potassium triniobate (KNb$_{3}$O$_{8}$) in Cmcm was studied in r²SCAN+rVV10, where its density equals 4.15 g/cm³, its energy above competing phases equals 18 meV/atom and its cohesive energy equals 6.55 eV/atom.